Computed values

Calculations on K2CsAt3(10-10) surface (space group #164) (9.0 Å thick film) with r²SCAN yield a theoretical bandgap of 2.85 eV. Calculations on the (010) surface of Ga4AlAs5 (space group Cm) (6.0 Å film) with r2SCAN+D3(BJ) yield a theoretical bandgap of 0.57 eV. In the lab, Al0.2Ga0.8As (alloy, F-43m) shows a band gap of 1.7 eV (film, host layers of quantum well solar cell). Calculations on ZrAuIn (space group F-43m) with r2SCANh yield a theoretical bandgap of 0.92 eV. With optPBE-vdW, we obtain for In3Ni3LuY2 (space group #38) a theoretical bandgap of 0.00 eV. Calculations on YCuO3 (space group Pbcm) with SCAN+rVV10 yield a theoretical bandgap of 1.32 eV. With MS1, we obtain for CuMnBa4Si6 (space group #42) (remark: not the ground state) a theoretical bandgap of 0.00 eV. With HSE, we obtain for Cu4Ag4Pt3Ru3 (space group #2) a theoretical bandgap of 0.00 eV. With HISS, we obtain for a (010) film of MgCdHgS3 (about 8 Å thick ({100} on the underlying tetragonal axes)) a theoretical bandgap of 2.91 eV. Calculations on NiRu2Mo3(11-20) surface (space group #187) (6.8 Å thick film) with HISS yield a theoretical bandgap of 0.00 eV. Calculations on ZrHfAg2Sc2S8 (space group #12) with DFT-LDA yield a theoretical bandgap of 0.41 eV. With GGA-PBEsol, we obtain for Zr3TaN (space group Pm-3m) a theoretical bandgap of 0.00 eV. With GGA-PBEsol, we obtain for Sn4Ga6PdCuCa6 (space group #189) a theoretical bandgap of 0.00 eV. Calculations on Al2Te5 (space group #87) with PBEsol+D3(BJ) yield a theoretical bandgap of 1.09 eV. Calculations on Sn2Ti2TaSe10 (space group #12) with r2SCAN+D3(BJ)-ATM yield a theoretical bandgap of 0.00 eV. With HISS, we obtain for Cu2Pt3(10-10) surface (space group #164) (7.0 Å thick film) a theoretical bandgap of 0.00 eV. With HSE12, we obtain for CuAu2Sc3 (space group #123) a theoretical bandgap of 0.00 eV. With optB88-vdW, we obtain for a (110) film of ScAuAg (about 7 Å thick, with Cu for the outermost Ag) a theoretical bandgap of 0.00 eV. With GGA-PBEsol, we obtain for a (100) film of HfRhPtIn (about 8 Å thick, with Ga for the outermost In) a theoretical bandgap of 0.00 eV. With HSE, we obtain for ZnBaSe2 (space group #62) a theoretical bandgap of 2.92 eV. With HSE, we obtain for WNb4Ge3 (space group #140) a theoretical bandgap of 0.00 eV. Calculations on the (101) surface of ZrW4Mo5 (space group P4/mmm) (9.3 Å film) with r²SCAN yield a theoretical bandgap of 0.00 eV. Calculations on V2NbS6 (space group #162) with HSE06+D3(BJ) yield a theoretical bandgap of 0.00 eV. With DFT-LDA, we obtain for BiSn3Au3(0001) surface (space group #148) (12.1 Å thick film) a theoretical bandgap of 0.00 eV. Calculations on GaSc4C2Sb(11-20) surface (space group #187) (6.6 Å thick film) with r2SCAN+SOC yield a theoretical bandgap of 0.00 eV.